Computed values

Crystal, System, Method, Remark, Result
Mo(110) (clean surface), "reaction MoF6 → MoF4* + F* + F* at a full inhibitor layer of (dimethylamino)trimethylsilane (bound by SiMe3(NMe2) → SiC5H14N* + ½ H2; 2.0 per nm²), less one molecule per cell,, lateral cell area 1.54 nm², under 10 Pa of gas", transition-state theory on rev-vdW-DF2//r2SCAN+rVV10, "not checked against measurements; from a constrained structure, not a true saddle; other bonds change too; with estimated vibrations", "log10 of net reaction events per site per second at 250 °C, disregarding competing reactions 4.2; log10 of net reaction events per site per second at 400 °C, disregarding competing reactions 4.1; log10 of net reaction events per site per second at 550 °C, disregarding competing reactions 4.1"
Cu(111) (clean surface), "tris(tert-butoxy)(hydroxy)silane adsorbed on a full inhibitor layer of butanethiol (bound by BuSH → C4H9S* + ½ H2; 6.1 per nm²), less one molecule per cell,, A = 1.48 nm² per cell", r2SCAN+rVV10, -, minimum O(molecule)–H(inhibitor) distance 2.44 Å; precursor Si height relative to the top of the undisturbed layer (highest heavy atom) 2.7 Å; net molecular charge in the adsorbed state (Bader partitioning) 0.00 e
Co(0001) (clean surface), "reaction Mo(PhEt)2 → C16H19Mo* + H* (by C-H scission; Mo(PhEt)2 = bis(ethylbenzene)molybdenum), lateral cell area 1.47 nm², under 10 Pa of gas", transition-state theory on optB88-vdW//r2SCAN+rVV10, r2SCAN+rVV10 missed its lab check on sticking probabilities; a higher saddle may lie on the way; a lower path may exist; with estimated vibrations, "lg(k_rev/s⁻¹), T = 250 °C 5.0"
bare W(110), "TaCl5 adsorbed on a full inhibitor layer of aniline (bound by aniline → C6H6N* + ½ H2; 2.7 per nm²), 1.48 nm² cell", transition-state theory on optB88-vdW//r2SCAN+rVV10, not checked against measurements; with estimated vibrations, activation energy for molecular desorption from the Arrhenius equation at 400 °C 1.09 eV; common logarithm of k_des in s⁻¹ for the molecularly adsorbed species leaving intact at 250 °C 7.3; common logarithm of k_des in s⁻¹ for the molecularly adsorbed species leaving intact at 400 °C 9.6; common logarithm of k_des in s⁻¹ for the molecularly adsorbed species leaving intact at 550 °C 11.1
"non-crystalline RuO2 skin on Ru(0001) carrying 3.8 OH groups per nm² (native oxide of ruthenium, modelled)", "reaction MoCl5 → MoCl4* + Cl* at a full inhibitor layer of acetylacetone (enol) (bound by Hacac + OH* → C5H7O2* + H2O; 2.5 per nm²), A = 1.57 nm² per cell", r2SCAN+rVV10, not checked against measurements; one patch of a glass that a learned potential made, "saddle-point energy relative to the isolated reactants -1.03 eV; energy barrier with respect to the adsorbed state 0.64 eV; inhibitor-induced shift in transition-state energy (inhibited minus uninhibited surface, each at its best site) 1.22 eV; reaction energy to the adsorbed products, relative to the separated reactants -2.08 eV"
amorphous Al2O3 bearing 7.2 fluorine atoms per square nanometer, "reaction MoCl5 → MoCl4* + Cl*, lateral cell area 1.11 nm², under 10 Pa of gas", transition-state theory on optB88-vdW//r2SCAN+rVV10, "r2SCAN+rVV10 missed its lab check on sticking probabilities; includes a rearrangement of the surface; one patch of a glass that a learned potential made; the adsorbed molecule has a nearly broken bond; the product can fall back, so it assumes a further step that takes 1 s; the saddle may be that of another motion; the slab has a lower form; with estimated vibrations", "log10 of net reaction events per site per second at 150 °C, disregarding competing reactions -7.4; log10 of net reaction events per site per second at 250 °C, disregarding competing reactions -6.2; log10 of net reaction events per site per second at 350 °C, disregarding competing reactions -6.8; log10 of net reaction events per site per second at 450 °C, disregarding competing reactions -7.9"
hydroxylated monoclinic HfO2(-111) slab with a terminal OH density of 2.3 nm⁻² and a bridging OH density of 2.3 nm⁻², "reaction O-H* + Hf(NMe2)4 → O-Hf(NMe2)3* + HNMe2 (Hf(NMe2)4 = tetrakis(dimethylamido)hafnium) at a full inhibitor layer of (dimethylamino)trimethylsilane (bound by SiMe3(NMe2) + H* → SiC3H9* + C2H7N; 3.1 per nm²), less one molecule per cell,, A = 1.31 nm² per cell", ωB97M-V//r2SCAN+rVV10, "not checked against measurements; a surface atom is drawn up, over an unknown barrier; the reference layer relaxed to a lower form", "reaction energy to the adsorbed products, relative to the separated reactants -0.86 eV"
bare TiN(100) surface, "reaction [C9H15N2]* + Ru(tmm)(CO)3 → [C9H15N2]Ru(tmm)(CO)2* + CO (Ru(tmm)(CO)3 = tricarbonyl(trimethylenemethane)ruthenium) at a full inhibitor layer of 1,3-diisopropylimidazol-2-ylidene (bound by IiPr → C9H15N2* + ½ H2; 1.7 per nm²), A = 1.78 nm² per cell", rev-vdW-DF2//r2SCAN+rVV10, "not checked against measurements; from a constrained structure, not a true saddle; its electronic state is in doubt", saddle-point energy relative to the isolated reactants 3.92 eV; energy barrier with respect to the adsorbed state 4.59 eV
β-Si3N4(0001) with 6.0 Si-H and 6.0 NH per nm², "reaction N-H* + RuCp2 → N-Ru(C5H5)* + CpH (RuCp2 = bis(cyclopentadienyl)ruthenium), 1.50 nm² cell", r2SCAN+rVV10, this method missed its lab check on barriers, energy barrier with respect to the adsorbed state 3.10 eV; saddle-point energy relative to the isolated reactants 2.47 eV
"W-terminated WC(0001), bare", "HfCl4 adsorbed on a full inhibitor layer of (dimethylamino)trimethylsilane (bound by SiMe3(NMe2) → SiC4H12N* + CH3*; 1.1 per nm²), A = 0.88 nm² per cell", r2SCAN+rVV10, not checked against measurements, non-dissociative adsorption energy (negative if bound) -1.86 eV
amorphous SiO2 surface bearing 4.1 OH groups per nm², "HfCl4 adsorbed on a full inhibitor layer of phenol (bound by phenol + OH* → C6H5O* + H2O; 4.1 per nm²), less one molecule per cell,, A = 1.45 nm² per cell", HSE06-D3(BJ)//r2SCAN+rVV10, not checked against measurements; one patch of a glass that a learned potential made; the slab has a lower form, non-dissociative adsorption energy (negative if bound) -0.72 eV
"distorted cubic TaN(100), bare", "reaction Hf(NMe2)4 → C8H23HfN4* + H* (by C-H scission, on the surface's metal atoms; Hf(NMe2)4 = tetrakis(dimethylamido)hafnium), lateral cell area 1.54 nm², under 10 Pa of gas", transition-state theory on rev-vdW-DF2//r2SCAN+rVV10, this method missed its lab check on sticking probabilities; a structure isn't fully relaxed; includes a rearrangement of the surface; its electronic state is in doubt; the ideal slab's distortion is peculiar to this cell, kB T² d ln k/dT for the reaction from the adsorbed state at 250 °C 0.46 eV; log10[k(250 °C)/s⁻¹] for the adsorbed precursor state reacting 6.9
Ru(0001) (clean surface), "tetrakis(dimethylamido)hafnium adsorbed on a full inhibitor layer of 1-hexene (bound by BuCHCH2 → C6H11* + ½ H2; 4.4 per nm²), A = 1.57 nm² per cell", r2SCAN+rVV10, -, minimum molecule–inhibitor H–H distance 2.16 Å; precursor Hf height relative to the top of the undisturbed layer (highest heavy atom) 1.6 Å; net molecular charge in the adsorbed state (Bader partitioning) 0.02 e